Calculated properties

Compound & Symmetry & Functional & Electron effective mass [m_e] \\
\hline
In3GaAlAs5 & Cm & DFT-r2SCAN & 0.04 \\
GeZr2S3Se3 & P3m1 & TASK & 0.48 \\
rubidium magnesium tin selenide (Rb2MgSnSe4) & I-4, no. 82 & r2SCAN+D3(BJ)-ATM & 0.37 \\
Ga3AlN2P2 & Cmm2 & mBJ & 0.20 \\